Calculated properties

Task: estimate the TM result for a Cu dopant on a Pd site (site 3 of 4) in In₂NiPd₉ in #123 (1 in 18) (remark: doubtful).
Answer: spin polarisation near the Fermi level -22.54 %, net spin moment of the cell 2.881 μB and largest spin moment on one atom 0.732 μB

Q: What does GGA-PBEsol give for Pu₄SeS₃ in #221?
A: The formation energy is -1.91 eV/atom.

Task: estimate the HSE result for a Rb dopant on a Ba site in HfTi₂BaO₆ in #31 (1 in 4) (remark: doubtful: it includes the strain energy of another functional's geometry).
Answer: substitution energy 2.65 eV

Task: estimate the vdW-DF3-opt2 result for Mo₂SrSi₂C in #123.
Answer: density of states within about 0.4 eV of the Fermi level 0.478 states/eV per atom

Task: estimate the r²SCAN+D3(BJ) result for a neutral Te vacancy (site 5 of 6) in TaTe3 in P21/m (32-atom cell).
Answer: mean outward shift of the defect site's first shell of neighbours 0.093 Å and largest shift of a host atom 0.193 Å

Q: What does GGA-PBEsol give for the (001) surface of Fe6Pt5Ni in Immm (11.2 Å film)?
A: The work function is 5.04 eV.

Q: What does r²SCAN give for a (110)-oriented surface of RuMnCrSb in #216 (6.5 Å film)?
A: The density of states within about 0.2 eV of the Fermi level is 0.570 states/eV per atom, the spin polarisation near the Fermi level is 60.80 % and the largest spin moment on one atom is 4.096 μB.

Task: estimate the SevenNet-l3i5 (machine-learned potential) result for a Se dopant on a Te site (site 4 of 5) in Zn₃Cd₂Te₅ in #160 (1 in 20).
Answer: substitution energy -0.18 eV

Task: estimate the GGA-PBEsol result for N substituting for O (5-fold site) in Li3TaO4 in P2/c (1 in 16).
Answer: lattice constant a 5.111 Å, lattice constant b 6.027 Å, lattice constant c 5.116 Å, mean distance from the doped site to its 5 nearest neighbours 2.167 Å and change in volume per atom 0.473 %

Task: estimate the SOGGA result for ScPdSi in Pnma.
Answer: density of states within about 0.4 eV of the Fermi level 0.592 states/eV per atom

Q: What does PET-OMat-S (machine-learned potential) give for a neutral O monovacancy (site 3 of 9) in alumina in #6 (30-atom cell, Al-rich)?
A: The formation energy is 1.49 eV.

Task: estimate the TM result for a (100)-oriented film of PtCo₂Mo (about 7 Å thick, with Ni for the outermost Co).
Answer: density of states within about 0.2 eV of the Fermi level 0.993 states/eV per atom, spin polarisation near the Fermi level -4.64 % and largest spin moment on one atom 1.193 μB

Task: estimate the rev-vdW-DF2 result for a 2D sheet of kermesite (antimony oxysulfide) (1 layer).
Answer: cleavage energy 0.41 J/m2

Q: What does GGA-PBEsol give for Au₃Pd₄Ti₄ in #139?
A: The bulk modulus is 180 GPa.

Task: estimate the HSE result for the (100) surface of SrZnSb2 in I4/mmm (4.4 Å film) (remark: doubtful: it includes the strain energy of another functional's geometry).
Answer: surface energy 0.42 J/m2

Task: estimate the vdW-DF2 result for a neutral H interstitial in Na2SrPbCl6 in R3 (40-atom cell, from the pure elements) (remark: doubtful: it includes the strain energy of another functional's geometry).
Answer: formation energy 3.09 eV